Computed values

Crystal & Case & Functional & d_min(Sc-Al) at the antisite atom [Å] & Minimum Sc-Sc interatomic distance measured from the antisite atom [Å] & Bader charge of the antisite Sc atom [e] & Sc antisite Hirshfeld magnetic moment [μB] & Atomic volume of the Sc antisite from Voronoi tessellation [Å3] \\
\hline
substitutional Sc on the Al sublattice at the L12 Al₃Sc Σ11[1-10](113) STGB & one antisite atom per 1.11 nm², most stable site & r²SCAN & 2.89 & 3.06 & 1.28 & 0.00 & 19.5 \\